DFT results

compound & functional & valence band step from the substrate to the film [eV] & conduction band step from the substrate to the film [eV] \\
\hline
hexagonal WSe2 (0001)/cubic BP (111)B junction & r²SCAN+rVV10 with HSE06 band edges & 0.876 & 0.342 \\
cubic SnTe (100)/tetragonal Sr2ZnN2 (001) junction & r²SCAN+rVV10 with HSE06 band edges & 0.350 & -1.02 \\
cubic CdTe (110)/trigonal CdAs2O6 (10-12) junction, fit 2 & r²SCAN+rVV10 with HSE06 band edges & 3.32 & 0.387 \\
monoclinic Te2O5 (001)/hexagonal MoS2 (0001) junction & r²SCAN+rVV10 with HSE06 band edges & -2.72 & -0.831 \\